DFT results

P_Si at the CoSi₂(111)/Ru(0001) coincidence interface (Si-terminated CoSi₂), substituting on the most open Si site, one solute atom per 0.86 nm², matched at 7:13 surface cells, rotated by 5.2°, Ru strained by 2% and 2%; DFT (r2SCAN) (remark: not checked against measurements; an idealized interface, with no sites tried inside the Ru); E_seg vs. substitutional solute in bulk CoSi₂ (E_seg < 0: segregation favored) 0.18 eV